DFT (PBEsol) gives a (11-20) film of Ta2VC2 (about 9 Å thick (on the ordered crystal's own axes), with Ti for the outermost Ta) a vacuum work function of 3.33 eV.

DFT (PBEsol) predicts that a (001)-oriented surface of Ni3P (nickel phosphide) (#63) (slab thickness = 6.6 Å) has a vacuum work function of 4.08 eV.